Computed values

| crystal | theory | work of separation [J/m²] | shortest distance across [Å] | contact potential [eV] |
|---|---|---|---|---|
| Ho (0001) [P6₃/mmc]/TaN (100) [Fm3̄m] junction, fit 2 | r²SCAN+rVV10 | 2.99 | 2.25 | 0.248 |